WF6 adsorbed on a full inhibitor layer of acetic acid (bound by AcOH + OH* → C2H3O2* + H2O; 3.4 per nm²), less one molecule per cell, on a-SiO$_2$ (4.1 OH/nm²) (1.45 nm² surface unit cell) was studied in r2SCAN+rVV10 (remark: one patch of a glass that a learned potential made; the slab has a lower form), where its shortest distance from the molecule's F to the surface's Si equals 3.10 Å, its height of the precursor's W above the undisturbed layer's top heavy atom equals -2.0 Å and its net Bader charge of the adsorbed molecule equals -0.04 e.